| formula | space group | theory | remark | NbSe2–NbS2 mixing energy (P-3m1 endmembers as reference) [meV/atom] |
|---|---|---|---|---|
| Nb4Se7S | P3m1 | MACE-MPA-0 (machine-learned potential) | doubtful: it includes the strain energy of another functional's geometry | -5.507 |